Calculated properties

Ba2SbBr (R-3m) by HSE06 => calculated E_gap 1.61 eV